formula  system  method  remark  result
Hf-substituted wurtzite Al0.67Sc0.33N (cation-site fraction 18.8%) with compensating cation vacancies (cation-site fraction 6.25%)  fully relaxed, single Al20Sc16Hf9N48 SQS, single domain  HSE06  not checked against measurements  second-order elastic constant C11 261 GPa; second-order elastic constant C12 163 GPa; second-order elastic constant C13 136 GPa; second-order elastic constant C33 123 GPa; second-order elastic constant C44 122 GPa
polar orthorhombic (Pca21) ZrO2 with Gd on 6.25% of the cation sites and compensating vacancies on 1.56% of the O sites  (001) film at -2% biaxial strain, one quasi-random Zr30Gd2O63 cell, single domain, axis 1 the long one and 3 along the polarization as counted from fluorite  r2SCAN+rVV10  not checked against measurements  second-order elastic constant C11 367 GPa; second-order elastic constant C22 392 GPa; second-order elastic constant C33 419 GPa; second-order elastic constant C23 156 GPa; second-order elastic constant C13 130 GPa; second-order elastic constant C12 201 GPa
Hf-substituted wurtzite GaN (cation-site fraction 6.25%) with compensating cation vacancies (cation-site fraction 2.08%)  fully relaxed, single Ga44Hf3N48 SQS, single domain  LDA  not checked against measurements  second-order elastic constant C11 331 GPa; second-order elastic constant C12 136 GPa; second-order elastic constant C13 103 GPa; second-order elastic constant C33 354 GPa; second-order elastic constant C44 86 GPa
polar orthorhombic (Pca21) HfO2 with Ti on 9.38% of the cation sites  stress-free, one quasi-random Hf29Ti3O64 cell, single domain, axis 1 the long one and 3 along the polarization as counted from fluorite  r²SCAN  not checked against measurements  second-order elastic constant C11 269 GPa; second-order elastic constant C22 388 GPa; second-order elastic constant C33 384 GPa; second-order elastic constant C23 111 GPa; second-order elastic constant C13 57 GPa; second-order elastic constant C12 91 GPa
polar orthorhombic (Pca21) Hf0.5Zr0.5O2 with C on 12.5% of the cation sites  stress-free, one quasi-random Hf14Zr14C4O64 cell, single domain, axis 1 the long one and 3 along the polarization as counted from fluorite  r2SCAN+rVV10  not checked against measurements  second-order elastic constant C11 289 GPa; second-order elastic constant C22 302 GPa; second-order elastic constant C33 323 GPa; second-order elastic constant C23 107 GPa; second-order elastic constant C13 100 GPa; second-order elastic constant C12 115 GPa
cadmium-doped ZrO2 in the polar Pca2_1 phase, Cd on 9.38% of cation sites with compensating V_O on 4.69% of O sites  no applied stress, random alloy modelled by one Zr29Cd3O61 SQS, single-domain, axis convention: 1 the longest axis, 3 parallel to P on the fluorite-referenced branch  r²SCAN  not checked against measurements; the polar phase is strongly distorted  second-order elastic constant C11 279 GPa; second-order elastic constant C22 361 GPa; second-order elastic constant C33 359 GPa; second-order elastic constant C23 132 GPa; second-order elastic constant C13 95 GPa; second-order elastic constant C12 121 GPa
wz-Al0.75Sc0.25N with a cation-site Y concentration of 2.08%  fully relaxed, single Al35Sc12YN48 SQS, single domain  LDA  not checked against measurements  second-order elastic constant C11 318 GPa; second-order elastic constant C12 153 GPa; second-order elastic constant C13 136 GPa; second-order elastic constant C33 228 GPa; second-order elastic constant C44 99 GPa
polar o-HfO2 with 6.25% of the cations replaced by Ti  (111) thin film under +3% epitaxial strain, equal biaxial, one Hf30Ti2O64 SQS supercell, single-domain, Cartesian 1 along the longest lattice vector of the polar cell, 3 along +P with fluorite as the zero of polarization  LDA  not checked against measurements; linear only in small strains  second-order elastic constant C11 237 GPa; second-order elastic constant C22 362 GPa; second-order elastic constant C33 372 GPa; second-order elastic constant C23 101 GPa; second-order elastic constant C13 53 GPa; second-order elastic constant C12 68 GPa
sodium- and aluminum-codoped wurtzite ZnO, with 16.7% and 16.7% of cation sites occupied, respectively  fully relaxed, single Zn32Na8Al8O48 SQS, single domain  HSE06  not checked against measurements  second-order elastic constant C11 173 GPa; second-order elastic constant C12 92 GPa; second-order elastic constant C13 80 GPa; second-order elastic constant C33 159 GPa; second-order elastic constant C44 41 GPa
O-deficient orthorhombic Pca2_1 HfO2 with uncompensated vacancies on 3.12% of the O sites  stress-free Hf32O62 cell, monodomain, 1 = long axis, 3 = polarization direction with fluorite as the nonpolar reference  r²SCAN  not checked against measurements  second-order elastic constant C11 386 GPa; second-order elastic constant C22 402 GPa; second-order elastic constant C33 381 GPa; second-order elastic constant C23 127 GPa; second-order elastic constant C13 110 GPa; second-order elastic constant C12 148 GPa
wurtzite AlN with Nd on 33.3% of the cation sites  stress-free, one quasi-random Al32Nd16N48 cell, single domain  r²SCAN  not checked against measurements  second-order elastic constant C11 220 GPa; second-order elastic constant C12 115 GPa; second-order elastic constant C13 106 GPa; second-order elastic constant C33 237 GPa; second-order elastic constant C44 54 GPa
polar orthorhombic (Pca21) ZrO2 with Sc on 12.5% of the cation sites and Ta on 12.5% of the cation sites  stress-free, one quasi-random Zr24Sc4Ta4O64 cell, single domain, axis 1 the long one and 3 along the polarization as counted from fluorite  r2SCAN+rVV10  not checked against measurements  second-order elastic constant C11 357 GPa; second-order elastic constant C22 382 GPa; second-order elastic constant C33 371 GPa; second-order elastic constant C23 122 GPa; second-order elastic constant C13 99 GPa; second-order elastic constant C12 136 GPa